Computed values

| crystal | space group | case | observed | theory | remark | result |
|---|---|---|---|---|---|---|
| Cs2Ni3Se4 | Fmmm | - | - | HSE06 | - | calculated band gap 2.0 eV |
| c-boron phosphide | - | (110)-oriented surface, 14.4 Å thick film | - | SevenNet-0 (machine-learned potential) | - | surface energy 1.3 J/m² |
| ordered Zr0.5Ti0.5NbB4 | Cmmm | - | - | PBEsol | - | density of states within about 0.4 eV of the Fermi level 0.250 states/eV per atom; energy of mixing from ZrNb3B8 and ZrTi3B8 in the P6/mmm structure -9.068 meV/atom |
| ZnO | F-43m | neutral Zn interstitial, 32-atom cell, Zn-rich | - | PET-OMat-S (machine-learned potential) | - | defect formation energy 3.7 eV |
| ordered Mg0.5Zn0.5O | R3m | - | Mg0.5Zn0.5O (alloy): band gap 4.5 eV (film, metastable solid solution) | PBE+D3(BJ) | - | calculated band gap 1.9 eV |
| Ti2NbCN2 | P3m1 | selenium incorporated on the carbon sublattice, substituted fraction x = 1/4 | - | PBEsol | doubtful: it includes the strain energy of another functional's geometry | substitution energy 2.8 eV |
| In2Ga4P3As3 | P1 | - | - | PBE | - | mean electron mass 0.05 electron masses |
| Al6C3SeS2 | - | (10-10) film, film thickness ca. 10 Å, Miller–Bravais indices {11-20} in the hexagonal parent, Sc substitution at the outermost Al positions | - | PBE | - | ionization potential 3.4 eV |
| Pb6S3SeTe2 | P2/m | (110)-oriented surface, 7.6 Å thick film | - | LDA | - | electron affinity 4.3 eV |
| GeC7 | P-43m | - | - | MACE-MPA-0 (machine-learned potential) | - | volume 7 Å³ per atom |
| ordered InTe0.5Se0.5 | - | sheet | - | r2SCAN | - | lattice constant a 4.193 Å; lattice constant b 21.70 Å; mean distance to the nearest neighbour 2.718 Å; height between the outermost atoms 5.705 Å; mean distance from Se to its 3 nearest neighbours 2.672 Å |
| HfSnO4 | Cmmm | (010)-oriented surface, 10.3 Å thick film | - | PBEsol | - | electron affinity 5.8 eV |